C22H15I2O6P in P1 by DFT (LDA) (remark: doubtful: it includes the strain energy of another functional's geometry) → ΔEf -0.30 eV atom⁻¹
Mg4RhHg2Ag in R-3m by DFT (PBEsol) → ΔEf -0.31 eV atom⁻¹